Compound  Space group  Case  Functional  Remark  Result
fluorinated wurtzite ZnO(10$\bar{1}$0) with 11.9 F/nm²  -  reaction Zn(Me2amd)* + F* → Zn vacancy + ZnF(Me2amd)(g) (Me2amd = N,N'-dimethylacetamidinate) at a top Zn atom (originally bonded to 4 F and 1 O), periodic surface cell, 1.34 nm² in area  HSE06-D3(BJ)//r2SCAN+rVV10  not checked against measurements; the surface is metastable, as it has a lower form  desorption energy of the etch product 2.88 eV
wurtzite Ga0.75Sc0.25N with Lu on 2.08% of the cation sites  -  stress-free, one quasi-random Ga35Sc12LuN48 cell  r2SCAN+rVV10  -  effective coordination number of Ga 4.0; mean bond length of Ga 1.957 Å; effective coordination number of Sc 4.0; mean bond length of Sc 2.076 Å; effective coordination number of Lu 4.0; mean bond length of Lu 2.144 Å
gaseous WF6  -  from the crystal with space group Pnma, 4 formula units per primitive cell  rev-vdW-DF2  -  dipole moment 0.00 D; lowest harmonic wavenumber 131 cm-1; mean W-F bond length 1.863 Å
a free-standing (-111) film of 3 cation layers cut from monoclinic (P21/c) ZrO2  -  with 4 H2O taken up on each face per 44 Å² cell  r2SCAN+rVV10  not checked against measurements; some molecules are loosely bound and turn easily; sensitive to the arrangement of H  change from the bulk in the spacing between cation layers 1 and 2 (counted from the face with the higher vacuum level) -0.1 %; change from the bulk in the spacing between cation layers 2 and 3 (counted from the face with the higher vacuum level) -0.2 %
one Ru adatom on 0.25 ML I/Cu(111)  -  -  transition-state theory on PBEsol with r2SCAN+rVV10's prefactor  not checked against measurements; the adatom is metastable, as it's lower once it enters or rearranges the surface; functionals disagree on its spin; the added element's arrangement is assumed  rate per path of hopping in the easiest direction (25 °C) 8e+08 s⁻¹; rate per path of hopping in the easiest direction (100 °C) 4.3e+09 s⁻¹; rate per path of hopping in the easiest direction (250 °C) 2.9e+10 s⁻¹; rate per path of hopping in the easiest direction (400 °C) 8.5e+10 s⁻¹
single gas-phase pair of neutral Be and B atoms  -  lowest-energy state found, classical scattering from the repulsive branch, as a function of c.m. collision energy  scalar-relativistic LDA  not checked against measurements  momentum-transfer cross section (at 100 eV) 0.867 Å²; momentum-transfer cross section (at 300 eV) 0.360 Å²; momentum-transfer cross section (at 1000 eV) 0.114 Å²; momentum-transfer cross section (at 3000 eV) 0.0298 Å²
rhombohedral IGZO  R3m  substitutional scandium on the gallium site, modeled as ordered, uncharged defects at 1E20/cm³  HSE06 (partly with r2SCAN force constants) + T-matrix and Boltzmann transport  the same calculation in r2SCAN missed its lab check; the real, disordered material conducts heat much less well  mean phonon-defect scattering rate (0.5 THz) 0.0016 ns⁻¹; mean phonon-defect scattering rate (1 THz) 0.025 ns⁻¹; mean phonon-defect scattering rate (1.5 THz) 0.13 ns⁻¹; mean phonon-defect scattering rate (2 THz) 0.46 ns⁻¹; mean phonon-defect scattering rate (3 THz) 11 ns⁻¹; mean phonon-defect scattering rate (4 THz) 4.2 ns⁻¹
gaseous ZrCp(NMe2)2  -  name: (cyclopentadienyl)bis(dimethylamido)zirconium  ωB97X-D3(BJ)  -  zero-point energy 6.756 eV
B2 TlY  -  r2SCAN-optimized geometry  r2SCAN + Boltzmann transport with a constant mean free path  this method missed its lab check; the bands' parts of the mean Hall coefficient nearly cancel, so unequal scattering could change even its sign  ordinary weak-field Hall coefficient at 295 K (negative if electron-like) -2.17 ×10⁻¹⁰ m³/C
gas-phase dissociative ionization e⁻ + AlMe2(acac) → AlMe(acac) + CH3⁺ + 2 e⁻  -  acac: acetylacetonato  B2GP-PLYP-D3(BJ)//ωB97X-D3(BJ)  not checked against measurements  thermochemical threshold energy at 0 K 13.47 eV
hexagonal pentatitanium trisilicide  P6$_3$/mcm  interstitial nickel atom  r2SCAN meta-GGA  not checked against measurements; a lower electronic state may exist  solution energy (against bulk Ni) 0.45 eV
OH⁻-mediated Si–O bond scission in the SiO$_2$ model cluster Si(OSiH$_3$)$_2$F-OSiH$_3$ in water  -  microsolvated by 3 extra waters, 1 mol/L etchant, associative route  ωB97M-V/SMD//B3LYP-D4  this method missed its lab check; no saddle was found, so a constrained structure stands in for it  electronic energy of the first transition state relative to the separated reactants (Si-O forms) -26.1 kJ/mol
BN* → B* + N* on Al-terminated γ-TiAl(110)  -  -  r2SCAN+rVV10//rev-vdW-DF2  the same calculation in rev-vdW-DF2 missed its lab check; the slab's lower magnetic state isn't used  activation barrier from the adsorbed reactant 0.92 eV
c-elemental silicon  -  aluminum-sodium pair ($\mathrm{Al_{Si}}$–$\mathrm{Na_{i}}$), charge 0, atom: Na with 1 Al at 2.53 Å and 9 Si at 2.53 to 2.79 Å, part of the defect  PBEsol ΔSCF on r2SCAN geometries  such values missed their lab check, which had only other elements; one k-point can split like atoms by about 0.3 eV  core-level Na 1s binding-energy shift (relative to interstitial Na at charge +1) -0.46 eV
hcp Ru(0001) / Nb-terminated A15 Nb3Al(001) junction  -  written bottom/top, 17:4 surface unit cells matched, mismatch strain up to 1.6%, each crystal twisted by 7° from the previous one (close-packed rows)  DFT (PBEsol)  the same calculation in r2SCAN missed its lab check; an idealized interface  work of adhesion (between the lower Ru and the upper Nb3Al) 5.56 J/m²
an interstitial O2 molecule in amorphous In-Ga-Zn oxide (In:Ga:Zn = 10:1:1)  -  at a site beside a void where it rests at charge 0 as a triplet O2 molecule, with O bonded to no metal, and O bonded to no metal, Fermi level at the conduction band minimum, against O2 gas  DD-PBE0  a learned potential made the glass; not checked against measurements, and a related check on crystals missed; without dispersion; one site in one model  formation energy (charge 0) 0.99 eV; formation energy (charge -1) 0.37 eV
θ-copper dialuminide  I4/mcm  substitutional rhodium on the aluminum site  DFT (PBEsol)  not checked against measurements  change in formation energy at a hydrostatic volume change of -1.5% -57 meV; change in formation energy at a hydrostatic volume change of +1.5% 56 meV; change in formation energy at -2% biaxial strain in the (001) plane 23 meV; change in formation energy at +2% biaxial strain in the (001) plane -116 meV; change in formation energy at -1% strain under uniaxial stress along [100] 3 meV; change in formation energy at +1% strain under uniaxial stress along [100] -18 meV
Br_P in free-standing monolayer phosphorene  -  -  HSE06 hybrid DFT  -  most stable charge with Fermi level in mid gap 0.00 e; only stable charge 0.00 e
amorphous Si3N4 with 4.3 NH2 and 4.3 NH per nm²  -  HfCl4 adsorbed on a full inhibitor layer of butanoic acid (bound by nPrCOOH + NH2* → C4H7O2* + NH3; 4.3 per nm²), 1.16 nm² cell  rev-vdW-DF2//r2SCAN+rVV10  not checked against measurements; one patch of a glass that a learned potential made; the slab has a lower form  molecular adsorption energy (negative if bound) -0.88 eV
F_O in the W(110)/a-Al$_2$O$_3$/W(110) stack with 6.2 excess O per nm²  -  mixed Al/W site (1 Al, 3 W), 1.8 Å from the electrode's outermost plane at interface 1, 8.8×10¹³ cm⁻²  HSE06 hybrid DFT  one site in one model; the defect moves or rebonds away from this site; only its sign was checked against measurements  shift of the electron barrier (positive if the effective work function rises) 0.27 eV
Ti(0001) with 3.4×10¹⁴ cm⁻² F adsorbed on the terrace  -  etch step *TiF3 + *F → TiF4(g) (the Ti is an adatom, and takes F from the terrace), periodic surface cell, 1.19 nm² in area  RPBE//r2SCAN+rVV10  not checked against measurements; its electronic state is in doubt; r2SCAN+rVV10's magnetism here may be an artefact  reaction energy (to the separated products) 2.69 eV; reaction energy (to the adsorbed products, before desorption) 0.31 eV; desorption energy of the gaseous product 2.38 eV
α-cristobalite SiO2(101) with 4.9 single silanols per nm²  -  reaction O-Hf(C5H5)(NMe2)2* + H2O → O-Hf(C5H5)(NMe2)(OH)* + HNMe2 (co-reactant's ligand exchange; following O-H* + HfCp(NMe2)3 → O-Hf(C5H5)(NMe2)2* + HNMe2; the grafted Hf is bonded to one O of the surface), 1.63 nm² cell  r2SCAN+rVV10  not checked against measurements  adsorption energy before reaction (negative if bound) -0.79 eV; reaction energy (from the separated reactants to the separated products) -0.64 eV; reaction energy (from the separated reactants to the adsorbed products, before desorption) -1.03 eV; desorption energy of the gaseous product 0.39 eV
CCCCHO on Mo(110)  -  -  optB88-vdW//rev-vdW-DF2  the same calculation in rev-vdW-DF2 missed its lab check  formation energy (against CH4(g), H2O(g) and H2(g)) 3.46 eV
α-Al2O3  R-3c  F on O's site next to interstitial H, charge -1, spin 1/2, about C1 symmetry, nucleus: O with 4 Al at 1.84 to 2.13 Å, 2.13 Å from the atom with the most spin  HSE06 hybrid DFT  this charge is never the stable one  net p spin on the atom (in its PAW sphere) 0.026 electrons
near-interfacial V_O in an amorphous Al$_2$O$_3$/In$_3$GaZn$_2$O$_8$ bilayer, both layers amorphous  -  3.9 Å from interface 1 in a-In$_3$GaZn$_2$O$_8$, coordinated by 1 Ga, 2 In and 1 Zn  HSE06 hybrid DFT  one site in one model; one charge is only metastable; the glass itself may hold the carrier; the defect moves or rebonds away from this site; not converged with the cell's size; a lower structure may be missing; this method missed its lab check  transition level above valence band of amorphous In3GaZn2O8 (+2/0) 2.85 eV; transition level below conduction band of amorphous In3GaZn2O8 (+2/0) -0.59 eV; transition level above valence band of amorphous Al2O3 (+2/0) 2.70 eV; transition level below conduction band of amorphous Al2O3 (+2/0) 2.73 eV
AlEt3 adsorbed on bare cubic TaN(100), distorted  -  coverage 0.65 per nm², intact  rev-vdW-DF2  the same calculation in r2SCAN+rVV10 missed its lab check; the thin slab distorts; counts from the monomer, though the vapour can be largely dimers; the surface is metastable, as it has a lower form  adsorption energy (negative if bound) -2.14 eV
Ge-Si bond oxidation in SiGe (modeled as a Ge(GeH$_3$)$_2$(OH)-SiH$_3$ cluster) by peracetic acid (PAA) in aqueous solution  -  with 3 extra water molecules treated explicitly, 1 mol L⁻¹ etchant, oxidation via a multistep mechanism  LC-ωPBE-D3(BJ)/SMD//B3LYP-D4  this method missed its lab check; the vibrations don't confirm a saddle  Gibbs energy of the first transition state relative to the separated reactants (Si-O forms, 25 °C) 74.9 kJ/mol
NbBr$_5$ + SiI$_3$ → NbBr$_4$ + SiBrI$_3$ reaction with all species adsorbed on Si-terminated NbSi$_2$(10$\bar{1}$2)  -  -  RPBE//rev-vdW-DF2  this method puts whole depositions too far uphill  reaction energy (each species adsorbed separately) 0.23 eV
bare Ru(0001) slab  -  inhibitor layer of diethyl sulfide (bound by Et2S → C2H5S* + C2H5*), 1.57 nm² of surface per supercell  optB88-vdW//r2SCAN+rVV10  r2SCAN+rVV10 missed its lab check on layers' densities and losses; this form may be reached only by further steps  saturation coverage (until sites run out or further molecules gain over 1.7 eV less than the first) 3.2 molecules per nm²
amorphous oxide with a metal composition of In:Ga:Zn = 2:3:1  -  O atom (bonded to 1 In, 1 Ga and 2 Zn at 1.88 to 2.33 Å), quenched, defect-free, sample ID 2  LAK on r2SCAN geometries  such values missed their lab check; a learned potential made the glass  quadrupole coupling C_Q of ¹⁷O 2.30 MHz
conversion of CuCl(g) and SiCl$_3$(g) into Cu(g) and SiCl$_4$(g) via abstraction  -  -  r2SCAN-D4//ωB97X-D3(BJ)  the same calculation in ωB97M-V missed its lab check on activation energies; the saddle lies below the separated products  activation enthalpy at 298 K (from separated reactants, doublet path) -81.8 kJ/mol
amorphous oxide with a metal composition of In:Ga:Zn = 3:1:2  -  O atom (bonded to 3 In and 1 Zn; 2.54 Å from the defect) at interstitial H (charge -1; as H on metal; nearest metals Ga at 1.8 Å, In at 1.8 Å, Zn at 2.9 Å, In at 3.0 Å and In at 3.3 Å)  LAK on r2SCAN geometries  such values missed their lab check; a learned potential made the glass; usually not the lowest form at this charge  quadrupole coupling C_Q of ¹⁷O 1.96 MHz